First-principles data

Crystal  Symmetry  System  Theory  Remark  Ionisation energy [eV]
α-IrLi$_2$O$_3$(010) surface  C2/m  slab thickness = 8.4 Å  r2SCAN+rVV10  -  5.5
Na2AgAsS4  I-4  (100) surface, 10.5 Å film  r2SCAN meta-GGA  -  5.8
ZnPb$_3$STe$_3$(110) surface  Amm2  slab thickness = 10.3 Å  DFT (PBEsol)  -  4.7
Ga$_4$InAs$_4$Sb(010) surface  Cm  slab thickness = 8.2 Å  DFT-LDA  -  5.0
InHgCsCl$_6$(11$\bar{2}$0) surface  P312  slab thickness = 10.1 Å  HISS  -  8.8
As$_2$Se$_3$  -  isolated sheet  HISS  -  5.9
AgMgP(110) surface  F$\bar{4}$3m  slab thickness = 10.7 Å  HSE06 hybrid DFT  -  4.5
SnCd$_2$Br$_6$  C2/m  isolated sheet, 2 layers thick  HISS+SOC  -  7.1
Cd2SnGeAs4  I-42m  (100) surface, 14.7 Å film  r2SCAN meta-GGA  -  5.0
2H-CuAlO2  P63/mmc  (10-10) surface, 4.9 Å film  r2SCAN+D3(BJ)  -  4.8
Mo2S2SeTe  Cm  sheet, 2 layers  HSEsol  doubtful  6.1
Rb5ClI4  Immm  (100) surface, 10.0 Å film  HSE06 hybrid DFT  -  6.0
Sc$_2$CS(11$\bar{2}$0) surface  P6$_3$/mmc  slab thickness = 5.1 Å  DFT (PBEsol)  -  3.9
TlSbO$_4$(010) surface  Cmmm  slab thickness = 10.8 Å  DFT (PBEsol)  -  7.3
FrNa2AsS4  I-42m  (100) surface, 14.4 Å film  DFT (PBEsol)  -  5.6
CdTlSb(010) surface  Pnma  slab thickness = 4.9 Å  rMS-RPBEl  -  3.7
SnMgSi$_2$O$_6$  R3  isolated sheet, 3 layers thick  HSEsol  doubtful  3.3
K2Pd3Te4  Fmmm  (001) surface, 6.7 Å film  r2SCAN+SOC  -  3.6
BaO$_3$(010) surface  Aea2  slab thickness = 14.3 Å  HSE06 hybrid DFT  -  5.3
double perovskite YSr$_2$SbO$_6$(010) surface  -  slab thickness = 8.8 Å  DFT (PBEsol)  -  5.8
BaReF6  R-3m  (11-20) surface, 7.5 Å film  DFT (PBEsol)  -  5.5
TlLi$_2$AsI$_6$(10$\bar{1}$0) surface  R$\bar{3}$  slab thickness = 8.3 Å  HSE06 hybrid DFT  -  6.6
ZnCaP(001) surface  C2/m  slab thickness = 12.5 Å  N12  -  2.7
ZnCu$_2$I$_4$(101) surface  I$\bar{4}$2m  slab thickness = 21.3 Å  DFT (PBEsol)  -  5.2
AlTiSiN  P63mc  (10-10) surface, 4.9 Å film  SOGGA  doubtful: a label or description may not fit the structure that was computed  3.8
lithium azide (LiN$_3$)  -  (010) facet, slab thickness = 6.6 Å  r2SCAN meta-GGA  -  6.2
Ag$_2$GeS$_2$Se(100) surface  Cmc2$_1$  slab thickness = 5.9 Å  HSE12s  -  6.4
SrCO$_3$(110) surface  Ama2  slab thickness = 10.7 Å  HSE06 hybrid DFT  -  6.8
AuCsF$_6$(11$\bar{2}$0) surface  R$\bar{3}$m  slab thickness = 8.1 Å  PBEsol+D3  -  8.6
MgAs$_2$O$_6$(11$\bar{2}$0) surface  P$\bar{3}$1m  slab thickness = 7.2 Å  DFT-LDA  -  7.8
Fr2PtH2  I4/mmm  (100) surface, 4.4 Å film  r2SCAN meta-GGA  -  2.4
Li4ZnN2  R-3m  (11-20) surface, 3.6 Å film  DFT (PBEsol)  -  2.9